DFT results

1. R8 germanium in No. 148: SCAN average DOS within approximately ±0.2 eV of the Fermi level 0.091 states/eV per atom